DFT results

With DFT-r2SCAN, we obtain for cubic gallium antimonide (GaSb) [F4̄3m, #216] (stretched along [100] with all other stress components relaxed to a constant 4 GPa hydrostatic pressure, stress and strain in excess of their hydrostatic values) an ε_trans (⊥ load, ⊥ [010]) at ε_axial = +1% of -0.3 %, an ε_trans (⊥ load, ⊥ [010]) at ε_axial = +2.5% of -0.8 %, an ε_trans (⊥ load, ⊥ [010]) at ε_axial = +5% of -1.6 %, an ε_trans (⊥ load, ⊥ [010]) at ε_axial = +7.5% of -2.3 %, an ε_trans (⊥ load, ⊥ [010]) at ε_axial = +10% of -2.9 % and an ε_trans (⊥ load, ⊥ [010]) at ε_axial = +12.5% of -3.4 %. Calculations on Hf [P63/mmc] (in tension along [10-10], other stresses relaxed) with DFT-r2SCAN (remark: past the first instability in r2SCAN) yield a transverse strain along [1̄21̄0] at 7.5% tensile strain of -1.8 %, a transverse strain along [1̄21̄0] at 10% tensile strain of -2.3 %, a transverse strain along [1̄21̄0] at 12.5% tensile strain of -2.7 %, a transverse strain along [1̄21̄0] at 15% tensile strain of -3.0 %, a transverse strain along [1̄21̄0] at 17.5% tensile strain of -3.2 % and a transverse strain along [1̄21̄0] at 20% tensile strain of -3.2 %. Calculations on an ordered alloy with B on 1 of 8 In sites in InP [F-43m] (neutral In7BP8 cell of symmetry F-43m, in tension along [111], other stresses relaxed) with DFT-r2SCAN (remark: the structure may change to another form before the highest stress) yield a transverse strain along [11̄0] at 5.3% tensile strain of -0.9 %, a transverse strain along [11̄0] at 7.8% tensile strain of -1.2 %, a transverse strain along [11̄0] at 10.3% tensile strain of -1.5 %, a transverse strain along [11̄0] at 12.8% tensile strain of -1.7 %, a transverse strain along [11̄0] at 15.3% tensile strain of -1.9 % and a transverse strain along [11̄0] at 17.8% tensile strain of -2.1 %. With DFT-r2SCAN, we obtain for an ordered alloy formed by replacing 1 out of every 16 Cu atoms with Sc in copper (Cu) [Fm3̄m, #225] (neutral Im-3m Cu₁₅Sc cell, [110] uniaxial tensile loading, all other stresses relaxed to zero) a transverse strain along [001] at 1% tensile strain of -0.9 %, a transverse strain along [001] at 2.5% tensile strain of -2.2 %, a transverse strain along [001] at 3.8% tensile strain of -3.4 %, a transverse strain along [001] at 4.4% tensile strain of -4.1 %, a transverse strain along [001] at 5% tensile strain of -4.7 % and a transverse strain along [001] at 6.2% tensile strain of -6.1 %.